Within LDA, LaBiO₄ (C2/c, No. 15) (remark: doubtful: it includes the strain energy of another functional's geometry) is found to have a formation energy of -2.34 eV/atom. Within PBEsol, LiTiRhGe (F4̄3m, No. 216) is found to have a formation energy of -0.76 eV/atom.